Calculated properties

| compound | space group | system | method | remark | result |
|---|---|---|---|---|---|
| Fe2CoPt2Ni3 | P4mm | neutral Ni-on-Fe antisite (next to 4 Co, 4 Ni and 4 Pt), 32-atom cell | GGA-PBEsol | - | density of states N(E) averaged over approximately EF ± 0.4 eV 0.978 states/eV per atom; spin polarisation in the vicinity of the Fermi level -52.20 %; net spin magnetization integrated over the cell 38.29 Bohr magnetons; largest local spin magnetic moment μ_spin 2.981 Bohr magnetons |
| orthorhombic Y-Pt compound Y3Pt(001) surface | Pnma | t_film = 16.1 Å | r²SCAN | - | electron work function 3.40 eV |
| Ca2Al2O5 | Ima2 | Sb substituting for Ca, 1 in 8 | r²SCAN | doubtful: the result may have an error that comes from the set-up or the analysis | largest local spin magnetic moment μ_spin 0.156 Bohr magnetons |
| trigonal lead tin sulfide PbSnS2 | P3m1 | neutral Va_S (next to 3 Pb), cell size N_atoms = 36 | rVV10 | - | density of states N(E) averaged over approximately EF ± 0.4 eV 0.130 states/eV per atom |
| monoclinic Ge1 Hf2 O8 Ti1 | P2 | neutral Ti_i, cell size N_atoms = 36 | evGW0@r²SCAN | - | theoretical widest band gap in the vicinity of the Fermi level 2.029 eV; theoretical ε(lowest unoccupied) − ε(highest occupied) 1.923 eV |
| YScIn6 | P4/mmm | Cd substituting for In (next to 8 In and 4 Y), 1 in 24 | r²SCAN | - | density of states N(E) averaged over approximately EF ± 0.4 eV 0.405 states/eV per atom |
| Mo3IrPt2 | P2/m | (100) surface, 9.7 Å film | r²SCAN+SOC | doubtful: it includes the strain energy of another functional's geometry | surface formation energy 2.54 J/m2 |
| CaYPt2 | P4/mmm | (110) surface, 4.9 Å film | MS-PBEl | doubtful: it includes the strain energy of another functional's geometry | surface formation energy 0.88 J/m2 |